Compound  Space group  System  Method  Remark  Energy of substitution [eV]
Pb4S3Te  #6  substitutional Sb on the Pb site (site 1 of 4), 1-in-16 replacement  PET-OMat-S (machine-learned potential)  doubtful: it includes the strain energy of another functional's geometry  0.9
KGa3  #22  substitutional Al on the Ga site (5-fold site), 1-in-18 replacement  r2SCAN+SOC  doubtful: it includes the strain energy of another functional's geometry  0.3
Ga5AlN4As2  #8  substitutional Sb on the N site (site 2 of 4), 1-in-12 replacement  DFT-PBEsol  -  1.4
Fe2Rh6B  #225  substitutional Al on the B site, 1-in-4 replacement  PET-OMat-S (machine-learned potential)  -  3.4
TaW2MoP4  P3m1  Bi substituting for W (site 1 of 2), 1 in 8  r2SCAN+SOC  doubtful: it includes the strain energy of another functional's geometry  5.6
Cu2CdSiS4  Pmn21  Te substituting for S (site 2 of 3), 1 in 16  hybrid DFT (HSE06)  -  1.2
KUO3  #221  substitutional Ti on the U site, 1-in-7 replacement  DFT-PBEsol  doubtful  0.9
Zr3GeO8  #121  substitutional As on the Ge site, 1-in-4 replacement  r2SCAN+rVV10  -  3.4
La3InO6  #36  substitutional As on the O site (site 4 of 4), 1-in-24 replacement  r2SCAN+D3(BJ)-ATM  doubtful: it includes the strain energy of another functional's geometry  5.8
Y2ZnAl  #38  substitutional Li on the Zn site, 1-in-6 replacement  DFT (r2SCAN)  -  1.1
Au5Ga2Ge2  #12  substitutional Cd on the Ga site, 1-in-6 replacement  hybrid DFT (HSE06)  -  0.0
HfTiS4  -  substitutional Ta on the Hf site in a sheet, 1-in-6 replacement  hybrid DFT (HSE06)  doubtful  1.9
Ca2MgCu3As4  P-4m2  Ni substituting for Cu (4-fold site), 1 in 12  r2SCAN+rVV10  doubtful: it includes the strain energy of another functional's geometry  0.3
HfSn3O8  #3  substitutional N on the O site (site 4 of 4), 1-in-16 replacement  SevenNet-l3i5 (machine-learned potential)  -  4.5
Sc2VAlO6  R3  Si substituting for Al, 1 in 4  optPBE-vdW  doubtful: it includes the strain energy of another functional's geometry  2.0
CoIn5  #140  substitutional Cu on the Co site, 1-in-4 replacement  MACE-MPA-0 (machine-learned potential)  -  0.1
scheelite-type BaWO4  I41/a  Ca substituting for Ba, 1 in 4  DFT (r2SCAN)  -  0.6
TiW7  P4/mmm  V substituting for Ti, 1 in 4  DFT-PBEsol  -  0.2
MAX-phase Ta2GaC  -  substitutional Ag on the Ta site, 1-in-16 replacement  r2SCAN+rVV10  -  3.2
Mg3Pd2AuGa3  #189  substitutional Mn on the Mg site, 1-in-9 replacement  DFT-PBEsol  -  1.2
W3O8  #13  substitutional Ta on the W site (site 1 of 2), 1-in-12 replacement  hybrid DFT (HSE06)  doubtful: the cell isn't fully relaxed  -3.5
SC16 GaAs  Pa-3  Bi substituting for As, 1 in 16  revTPSS  doubtful: it includes the strain energy of another functional's geometry  1.0
In2Al4As3Sb3  #156  substitutional Sn on the Sb site (site 3 of 3), 1-in-12 replacement  r2SCAN+D3(BJ)-ATM  -  0.7
WMn2Si  #123  substitutional As on the Si site, 1-in-8 replacement  r2SCAN+rVV10  doubtful  1.4